Computed values

| formula | symmetry | system | theory | longest Co bond length in the first coordination shell [Å] | out-of-plane strain normal to (100) [%] |
|---|---|---|---|---|---|
| Sc2Fe2CoAl | C2/m | (100) in-plane biaxial strain of -2% | DFT (PBEsol) | 2.473 | 2.114 |